* wurtzite GaN (#186), Ga-site Fe paired with Ga-site Si (FeGa–SiGa), spin-5/2 center with charge +1 and roughly C1 symmetry: r2SCAN on HSE06 geometries net spin magnetization summed over all Fe sites 4.00 electrons, net spin magnetization summed over all Ga sites 0.11 electrons, net spin magnetization summed over all N sites 0.88 electrons, net spin magnetization summed over all Si sites 0.01 electrons